DFT results

DFT-r2SCAN gives Pd$_3$Se$_2$ [R32] a formation energy of -0.3 eV per atom.
DFT-r2SCAN predicts that LaNiPN [P4/nmm] has a formation energy of -1.3 eV per atom.